DFT results

CF5NS2 (space group P-1), under biaxial strain of -1% in the (100) plane by HSE06+D3 → longest center-to-vertex distance in the C coordination polyhedron 1.216 Å
C12H16CdN2O8 (space group C2/m), external pressure of 3 GPa by r2SCAN+D3(BJ) → longest center-to-vertex distance in the C coordination polyhedron 1.486 Å, change in cell volume -11.05 %
CSe2 (carbon diselenide) (space group Pnma), external pressure of 2 GPa by HSE06+D3 → longest center-to-vertex distance in the C coordination polyhedron 1.686 Å, change in cell volume -22.90 %
C4H6N2O4 (space group P-1), external pressure of 3 GPa by r2SCAN+D3(BJ) → longest center-to-vertex distance in the C coordination polyhedron 1.526 Å, change in cell volume -11.08 %
C2ClNO (space group P-1), external pressure of 1 GPa by HSE06+D3 → longest center-to-vertex distance in the C coordination polyhedron 1.194 Å, change in cell volume -10.61 %
C6H4S4 (space group P21/c), external pressure of 6 GPa by r2SCAN+D3(BJ) → longest center-to-vertex distance in the C coordination polyhedron 1.344 Å, change in cell volume -19.57 %
Y2WMoSi2C (space group Cm), under uniaxial strain of +2% in the [001] direction by DFT-r2SCAN → longest center-to-vertex distance in the C coordination polyhedron 2.016 Å, mean lateral strain ε_lat -0.577 %
C6H2Br2N2O (space group P212121), external pressure of 1 GPa by HSE06+D3 → longest center-to-vertex distance in the C coordination polyhedron 1.430 Å, change in cell volume -8.204 %
C3Se8 (space group P-1), external pressure of 0.5 GPa by r2SCAN+D3(BJ) → longest center-to-vertex distance in the C coordination polyhedron 1.864 Å, change in cell volume -3.196 %
C6F4I2 (space group P21/c), external pressure of 1.5 GPa by HSE06+D3 → longest center-to-vertex distance in the C coordination polyhedron 1.383 Å, change in cell volume -12.27 %
orthorhombic dimolybdenum carbide, under biaxial strain of +1.5% in the (100) plane by DFT-r2SCAN → longest center-to-vertex distance in the C coordination polyhedron 2.145 Å, out-of-plane strain normal to (100) -1.362 %
C2H10BN (space group P21/c), external pressure of 3 GPa by HSE06+D3 → longest center-to-vertex distance in the C coordination polyhedron 1.087 Å, change in cell volume -16.24 %